First-principles data

At the r2SCAN+rVV10 level, BaGe₂Pd₂ in I4/mmm shows an average volume per atom of 21.7 A^3/atom.